BEEF-vdW on rev-vdW-DF2 geometries predicts that an ordered monolayer of the phosphonic acid C11H25O3P (R-PO(OH)2 → RPO3H* + ½ H2, R = undecyl) on unmodified nickel (111) (surface density 3.85 molecules per nm², 1 in each cell) (remark: not checked against measurements; uncertain by about 0.2 μB) has a ΔM_spin of the FM slab upon adsorption of 0.2 μB per molecule.

DD-r²SCAN gives vanadium replacing Al in wurtzite AlN [No. 186] (spin magnetic moments of 2 and 3 μB in charge states 0 and -1, respectively) (remark: such values missed their lab check) a FWHM at 0 K of the luminescence from hole capture by a centre of charge -1 of 0.64 eV.

HSE06 on r²SCAN+rVV10 geometries gives Hf0.5Zr0.5O2:Lu (Pca2₁, 6.25% cation-site substitution, 1.56% of O sites vacant for charge balance) (Hf15Zr15Lu2O63 SQS (one configuration), (001) film strained biaxially by +2%, collective polarization reversal with role reversal of polar and spacer layers) (remark: not checked against measurements; the path passes a structure below both polar states; may be too low, as this method's own top may lie elsewhere) a ferroelectric switching barrier of 8.8 meV per formula unit.

rev-vdW-DF2 gives SiH2I2* → SiH2I* + I* on Si-terminated C54-TiSi2(111) with preadsorbed C6H6 at 1.7 nm⁻² (supercell area of 1.82 nm²) (remark: this method missed its lab check on clean surfaces' barriers; the saddle has no imaginary mode on a rigid slab; the clean surface was searched harder than the layer; the clean surface's value is doubtful; the clean surface's cell may differ in width) a change in transition-state energy from the clean surface, with both energies relative to the gas of -1.05 eV.

optB88-vdW on rev-vdW-DF2 geometries gives an ordered monolayer of the thiol C18H38S (R-SH → RS* + ½ H2, R = octadecyl) on unmodified cobalt (0001) (surface density 4.76 molecules per nm², 1 in each cell) (remark: not checked against measurements) a ΔE_rxn per molecule (vs uncoated surface + gas, negative if favourable) of -3.71 eV.

rev-vdW-DF2 gives the reaction Ni(CO)4* → Ni(CO)3* + CO* on Si-terminated NiSi2(111) precovered with 5.2 CO per nm² (1.15 nm² cell) (remark: this method missed its lab check on clean surfaces' barriers; the surface itself rearranges) a forward barrier E_a,fwd, referenced to the adsorbed reactant of 0.47 eV and a change in transition-state energy from the clean surface, with both energies relative to the gas of -0.10 eV.

HSE06 hybrid DFT predicts that Ga/P co-substituted Pca2₁ Hf0.5Zr0.5O2 (Ga on 6.25% of cation sites, P on 6.25% of cation sites) (cell and ions relaxed to zero stress, single Hf14Zr14Ga2P2O64 SQS cell, single-domain state, 1 along the long axis, 3 along P measured from the fluorite phase) (remark: not checked against measurements) has a stress-form piezoelectric constant (e31) of -2.27 C/m2, a stress-form piezoelectric constant (e32) of -1.48 C/m2, a stress-form piezoelectric constant (e15) of -0.36 C/m2 and a stress-form piezoelectric constant (e24) of 0.48 C/m2.

rev-vdW-DF2 gives the reaction 2 WOCl4(g) + 6 HI(g) → W(s) + WO2Cl2(g) + 3 I2(g) + 6 HCl(g) (remark: this method missed its lab check, putting depositions too far uphill) an electronic energy of reaction of 1.93 eV, a thermodynamic driving force as ΔG of reaction at 200 °C, each gas at 1 bar of 0.78 eV, a thermodynamic driving force as ΔG of reaction at 300 °C, each gas at 1 bar of 0.52 eV and a thermodynamic driving force as ΔG of reaction at 400 °C, each gas at 1 bar of 0.27 eV.

B2GP-PLYP-D3(BJ)//ωB97X-D3(BJ) gives gaseous Sc(NMe2)3 (name: tris(dimethylamido)scandium) (remark: not checked against measurements) an ionisation energy (vertical) of 7.57 eV, an adiabatic IP of 7.04 eV, an AEA of 0.26 eV and an anion vertical detachment energy of 0.49 eV.

HSE06 hybrid DFT gives the Zn_Ga-F_i associate in alpha-GaN (charge -1, spin 1/2, about Cs symmetry, nucleus: N with 4 Ga at 1.94 to 1.96 Å, 2.76 Å from the atom with the most spin) a ¹⁴N isotropic hyperfine coupling constant of 13.2 MHz, an axial part b of the ¹⁴N hyperfine interaction (A∥ = a_iso + 2b) of 3.96 MHz, a ¹⁴N nuclear quadrupole coupling constant of 0.21 MHz, a η_EFG of 0.21, a net spin within the atom's Voronoi cell of 0.072 electrons and a s-orbital spin population in the atom's PAW sphere of 0.005 electrons.

r²SCAN+rVV10 gives a loss peak (mostly the O-H stretch of OH bonded to Hf) in the infrared difference spectrum (after less before, reacting groups only, field normal to the surface, 20 cm-1 line width) of the step O-H* + O-MoO2Cl* → (O)2MoO2* + HCl (earlier: MoO2Cl2 binds at O-H and loses Cl as HCl) on hydroxylated (-111) surface of monoclinic HfO2 with 2.3 terminal OH/nm² and 2.3 bridging OH/nm² (1.3 nm² surface cell) (remark: not checked against measurements; other bonds also changed, which the equation doesn't show; the product may have lower forms) a per-cell reduction in infrared intensity I_IR, from peak height as a single-line equivalent of 9.7 km/mol.

r²SCAN with half a core hole predicts that an O atom (neighbours Ga at 1.82 Å (which has 4 O), Ga at 1.83 Å (4 O); 3.11 Å from the defect) at an O vacancy (charge 0; the missing O was bonded to 2 In, 1 Ga and 1 Zn; nearest metals Ga at 2.0 Å, Zn at 2.5 Å, In at 2.6 Å, In at 2.9 Å and Zn at 3.3 Å) in low-density amorphous InGaZnO4 (4.75 g/cm³) (remark: such values missed their lab check; a learned potential made the glass) has a shift in the O K-edge absorption threshold with respect to the same atom without the defect of -0.78 eV and a defect-induced shift of the same atom's O K-edge absorption centroid of -0.08 eV.

rev-vdW-DF2 gives *N2H4 → *NH2NH + *H on C2H5*-precovered Ru(0001), 5.9 C2H5* nm⁻² (supercell area of 1.02 nm²) (remark: this method missed its lab check on clean surfaces' barriers) a forward barrier E_a,fwd, referenced to the adsorbed reactant of 0.57 eV, an E_TS − E(separately adsorbed products) of 1.47 eV and a change in transition-state energy from the clean surface, with both energies relative to the gas of 0.93 eV.

HSE06 hybrid DFT gives polar orthorhombic (Pca21) HfO2 with Ca on 6.25% of the cation sites and Nb on 12.5% of the cation sites (stress-free, one quasi-random Hf26Nb4Ca2O64 cell, single domain, axis 1 the long one and 3 along the polarization as counted from fluorite) (remark: not checked against measurements; linear only in small strains) a stress-form piezoelectric constant (e33) of -1.23 C/m2, a stress-form piezoelectric constant (e31) of -2.42 C/m2, a stress-form piezoelectric constant (e32) of -1.60 C/m2, a stress-form piezoelectric constant (e15) of -0.29 C/m2 and a stress-form piezoelectric constant (e24) of 0.81 C/m2.

RPBE//rev-vdW-DF2 gives the reaction Cu(hfac)2(g) + 2 Al(CH3CH(CH2)CH3)3(g) → CuAl2(s) + 4/7 Hhfac(g) + 6/7 CF2CCHCCF(g) + 6 CH3C(CH2)CH3(g) + 20/7 CO(g) + 6 HF(g) (Hhfac: hexafluoroacetylacetone (enol), hfac: hexafluoroacetylacetonate) (remark: this method missed its lab check, putting depositions too far uphill) an electronic energy of reaction of 4.23 eV, a thermodynamic driving force as ΔG of reaction at 200 °C, each gas at 1 bar of -6.90 eV, a thermodynamic driving force as ΔG of reaction at 300 °C, each gas at 1 bar of -9.03 eV and a thermodynamic driving force as ΔG of reaction at 400 °C, each gas at 1 bar of -11.16 eV.

binary-encounter-Bethe (BEB) theory on Hartree-Fock orbitals with an ωB97M-V threshold gives gaseous PtCpMe3 (name: (cyclopentadienyl)trimethylplatinum) (remark: not checked against measurements) a Maxwellian EII rate coefficient at kT_e = 2 eV of 1.1e-15 m³/s, a Maxwellian EII rate coefficient at kT_e = 3 eV of 6.7e-15 m³/s, a Maxwellian EII rate coefficient at kT_e = 5 eV of 3.7e-14 m³/s and a Maxwellian EII rate coefficient at kT_e = 10 eV of 1.8e-13 m³/s.

RPBE//r²SCAN+rVV10 predicts that O/ZrN(100) with 1.2 O atoms nm⁻² adsorbed on the originally clean surface (0.84 nm² supercell) (remark: a rebuilt layer, which a real surface needn't reach) has a work function Φ of 3.51 eV and a ΔWF vs. unmodified surface of 1.38 eV.

transition-state theory on HSE06-D3(BJ)//r²SCAN+rVV10 gives the reaction Ta-O-H* + InMe3 → Ta-O-InMe2* + CH4 (next cycle's ligand exchange; following O-H* + TaCl5 → O-TaCl4* + HCl and then O-TaCl4* + H2O → O-TaCl3(OH)* + HCl and then O-TaCl3(OH)* + H2O → O-TaCl2(OH)2* + HCl and then O-TaCl2(OH)2* + H2O → O-TaCl(OH)3* + HCl and then O-TaCl(OH)3* + H2O → O-Ta(OH)4* + HCl; the grafted Ta is bonded to one O and one OH of the surface) on α-cristobalite SiO2(101) with a single-silanol density of 4.9 nm⁻² (cell area 1.63 nm²) (remark: r2SCAN+rVV10 missed its lab check on barriers) a log10 of the gas-surface reaction rate per available site (s⁻¹) at a reactant partial pressure of 1 Torr and 400 °C of 4.3, a log10(k/s⁻¹) from the adsorbed state at 100 °C of 8.7, a log10(k/s⁻¹) from the adsorbed state at 200 °C of 9.5, a log10(k/s⁻¹) from the adsorbed state at 300 °C of 9.9 and a log10(k/s⁻¹) from the adsorbed state at 400 °C of 10.2.

HISS gives a Hg_Mg center in rock-salt MgO (spin magnetic moments of 1 and 0 μB in charge states +1 and 0, respectively) (remark: from an extrapolated curve; such barriers missed their lab check, and real ones can be far lower) a hole capture barrier E_b (classical, CCD, initial charge state q = 0) of 0.03 eV.

r2SCAN meta-GGA predicts that solute Zr at a Σ = 3 (110) twist boundary in BCC Mo (solute on the Mo site 1.2 Å away from the interface plane, boundary area of 0.84 nm² per solute atom) (remark: this method missed its lab check) has a segregation energy relative to a substitutional site in bulk Mo (negative = favorable segregation) of 0.07 eV.

ωB97X-D3(BJ) gives the product complex of the vapor-phase ligand redistribution RhHCl2 + AlH3 → RhH2Cl + AlH2Cl (spin triplet) a S − ΣS(free reactants) at 298 K, 1 bar of -132.5 J/(mol K), a length of the additional Rh-Al bond between the two reactants of 2.52 Å, a Mayer bond order of the extra rhodium–aluminum bond connecting the two reactant fragments of 0.52, a length of the additional Rh-H bond between the two reactants of 1.77 Å, a Mayer bond order of the extra rhodium–hydrogen bond connecting the two reactant fragments of 0.46 and a H-H bond length for the extra bond linking the two reactants of 1.49 Å.

transition-state theory on r²SCAN+rVV10 predicts that the reaction Si-OH + HBr → Si-Br + H2O of one molecule with one Si-OH bond in amorphous SiO2 (OH/Si = 1/6, modeled as Si36O75H6) (single site chosen for low TS energy, bond length: 1.61 Å, attacked Si coordination: 4 O, leaving O coordination: 1 H + 1 Si, bond angle at that O: 125°) (remark: not checked against measurements; the glass is a bond-switching model; the highest of 2 saddles; no tunnelling or back reaction) has a log₁₀(k_0/s⁻¹) at 900 °C, with the zero-point term absorbed into the prefactor k_0 of 11.3.

DD-PBE0 on HSE06 geometries predicts that Zn on Ga's site next to interstitial H in zinc-blende GaP [F-43m] (charge -1, spin 1/2, about Cs symmetry, nucleus: Zn with 4 P at 2.33 to 2.42 Å and 1 H at 2.44 Å, part of the defect, 3.89 Å from the atom with the most spin) (remark: this charge is never the stable one; the isotropic part lacks core polarization) has a ⁶⁷Zn isotropic hyperfine interaction A_iso of 35.3 MHz and a b(⁶⁷Zn) (hyperfine convention A∥ = a + 2b) of 2.08 MHz.

r2SCAN meta-GGA predicts that an Ir_Y center in trigonal YOF (remark: the spin is unsure) has a number of unpaired spins in charge state -2 of 0.0, an on-site magnetic moment of Ir in the +4 charge state, integrated over the PAW sphere of 0.87 μB, an on-site magnetic moment of Ir in the +3 charge state, integrated over the PAW sphere of 0.53 μB, an on-site magnetic moment of Ir in the +1 charge state, integrated over the PAW sphere of 0.66 μB, an on-site magnetic moment of Ir in the 0 charge state, integrated over the PAW sphere of 1.35 μB and an on-site magnetic moment of Ir in the -1 charge state, integrated over the PAW sphere of 0.78 μB.

DFT (PBEsol) gives cubic ZnTe [No. 216] (sheared along [-1-12] on (111), cell otherwise free to relax) (remark: the same calculation in r2SCAN missed its lab check) an ideal shear strength (ISS) taken as the first peak in true stress of 6.39 GPa.

HSE06 ΔSCF on r²SCAN geometries gives a Ga atom (neighbours O at 1.86, 1.86, 1.88 and 2.04 Å; H at 1.77 Å; nearest metal Ga at 2.79 Å; 1.77 Å from the defect) at an O vacancy holding two H (charge +2; as one H on metal and a hydroxyl; the missing O was bonded to 2 Ga and 1 Zn; nearest metals Ga at 1.7 Å, Ga at 1.9 Å, Zn at 2.3 Å, Zn at 2.7 Å and Ga at 3.4 Å) in amorphous Ga-Zn-O with Ga:Zn = 1:1 (remark: not checked against measurements; a learned potential made the glass; without the cell's charged background, about 0.2 eV higher per unit of positive charge) a Ga 2p BE shift vs. mean Ga BE of the defect-free film of 0.42 eV.

HSE06 hybrid DFT predicts that the Na_Zn-V_Zn associate in zinc-blende ZnS (minimum-energy configuration at every charge state) (remark: the pair may not be bound; not checked against measurements) has a thermodynamic transition level ε(-1/-3) relative to the valence band maximum at a hydrostatic volumetric strain of -1.5% of 1.885 eV, a thermodynamic transition level ε(-1/-3) relative to the valence band maximum at a hydrostatic volumetric strain of +1.5% of 1.875 eV, an E_v-referenced -1/-3 charge-state transition energy at -2% biaxial strain in the (001) plane, most favourable orientation of 1.916 eV, an E_v-referenced -1/-3 charge-state transition energy at +2% biaxial strain in the (001) plane, most favourable orientation of 1.815 eV, a (-1/-3) charge transition level above the VBM at -1% strain under uniaxial stress along [110], most favorable defect orientation of 1.883 eV and a (-1/-3) charge transition level above the VBM at +1% strain under uniaxial stress along [110], most favorable defect orientation of 1.864 eV.

G0W0@ωB97X-D3(BJ)//ωB97X-D3(BJ) predicts that gaseous [InBr3]2 (name: indium tribromide dimer) (remark: not checked against measurements) has an electron binding energy of occupied level 8, numbered downward from the highest with degenerate levels taken together of 13.2 eV, an electron binding energy of occupied level 9, numbered downward from the highest with degenerate levels taken together of 15.4 eV, an electron binding energy of occupied level 10, numbered downward from the highest with degenerate levels taken together of 23.8 eV, an electron binding energy of occupied level 11, numbered downward from the highest with degenerate levels taken together of 23.8 eV, an electron binding energy of occupied level 12, numbered downward from the highest with degenerate levels taken together of 24.6 eV and an electron binding energy of occupied level 13, numbered downward from the highest with degenerate levels taken together of 25.7 eV.

r²SCAN+rVV10 predicts that wurtzite ZnO(0001) sandwiched between short-circuited Zr(0001) electrodes (8 cation planes thick, hcp Zr strained to fit the film, single domain, at the interface that the polarization points toward) (remark: not checked against measurements; an interface reacted) has an interlayer spacing between the last cation layer of the film and the first electrode layer of 2.11 Å, a buckling of the interfacial electrode plane of 0.00 Å, a Bader charge summed over the near half of the electrode, per interface area of 21.98 e/nm², an average atoms-in-molecules (AIM) charge q(O) of the film's outermost oxygen of -1.51 e and a maximum vertical offset Δz of the film's O from its outermost cations (positive toward the electrode) of 3.47 Å.

RPBE ΔSCF on r²SCAN+rVV10 geometries gives a Cl atom (in Cl3Ti; bonded to Ti, and to Ir of the surface; one of 2 alike) of the adsorbed product of the step TiCl4 → TiCl3* + Cl* on bare Ir(111) (coverage 0.98 per nm²) (remark: not checked against measurements; the product may have lower forms) a Cl 2p3/2 binding energy shift relative to Cl bonded to Ti in gas-phase TiCl4 (work function of the adsorbate-free surface added) of -1.94 eV.

DD-RSH-CAM gives Sn on Al's site in InAlP2 [P-4m2] (remark: a lower state may be missing; a charge may not be stable; this method missed its lab check on levels) a FWHM at room temperature of the luminescence from hole capture by a centre of charge 0 of 0.33 eV.

a mean-field microkinetic model on r²SCAN+rVV10//rev-vdW-DF2 (worse than guessing on published processes) predicts that thermal atomic layer deposition of Ti5Si3 from Ti(C6H6)2 followed by SiH3CH3 on the mixed Si/Ti-terminated Ti5Si3(0001) surface (doses: 10 Pa for 2 s then 100 Pa for 10 s, with 5 s purges) (remark: this model missed its lab check; growth from the precursor alone may be false; the model has no sink for the precursor's carbon, so any that stays limits growth; no growth of Ti5Si3; that may be false, as this functional puts deposition too far uphill; the lack of growth may be false, as a ligand can't leave in the model) has a net Si growth per cycle at 100 °C of 0.00 atoms/nm² and a net Ti growth per cycle at 100 °C of 0.00 atoms/nm².